First-principles data

We ran r2SCAN+rVV10 on a surface Ti atom (bonded to H and 8 Si; level with the adsorbate-free surface's top heavy atom) beside adsorbed atomic H on bare (001) surface of C54-TiSi2 (surface concentration Γ = 0.64 nm⁻²) (remark: the thin slab distorts; the surface is metastable, as it has a lower form) and found that its d(Ti–H) is 1.99 Å, its minimum bond distance r_min(Ti–Si) is 2.55 Å and its max. Ti-Si bond distance is 2.89 Å.